Calculated properties

1. ordered In0.5Ga0.5N in P3m1, no. 156, +3% biaxial strain in the (0001) plane: GFN1-xTB (tight binding) strain-induced change in total energy 12.46 meV/atom, average in-plane stress (tensile positive) 4.317 GPa